Computed values

| compound | space group | system | theory | remark | result |
|---|---|---|---|---|---|
| CoSi2 | Fm-3m | off-center Ta on Co's site | RPBE | not checked against measurements | formation energy above that of the most favorable Ta site, at the Co-rich extreme where the formation energy of a native defect falls to zero 1.95 eV; formation energy above that of the most favorable Ta site, at the Si-rich extreme where the formation energy of a native defect falls to zero 0.99 eV; formation energy relative to the most stable Ta site, at the midpoint of the chemical potential range 1.44 eV |
| amorphous TiO₂ with 4.1 OH/nm² | - | reaction O-[C5H13O2Si]* + Hf(NMe2)4 → O-Hf(NMe2)3* + [C5H13O2Si]NMe2 (Hf(NMe2)4 = tetrakis(dimethylamido)hafnium) at a full inhibitor layer of trimethoxy(propyl)silane (bound by Si(nPr)(OMe)3 + H* → SiC5H13O2* + CH4O; 2.0 per nm²), 1.46 nm² supercell, gas pressure 10 Pa | transition-state theory on rev-vdW-DF2//r²SCAN+rVV10 | not checked against measurements; from a constrained structure, not a true saddle; one patch of a glass that a learned potential made; the separated products may be too high; with estimated vibrations | log10 of the net rate per site in s⁻¹ at 150 °C, ignoring competing reactions -9.8; log10 of the net rate per site in s⁻¹ at 250 °C, ignoring competing reactions -9.1; log10 of the net rate per site in s⁻¹ at 350 °C, ignoring competing reactions -8.6 |
| gaseous FeCp | - | name: (cyclopentadienyl)iron | r²SCAN-D4//ωB97X-D3(BJ) | a ground state's spin is unsure | ΔE_elec (quartet − sextet) 0.36 eV |
| CaCu5-type LaCu₅ | - | r2SCAN-relaxed structure | LAK | - | average Fermi velocity 5.38 ×10⁵ m/s |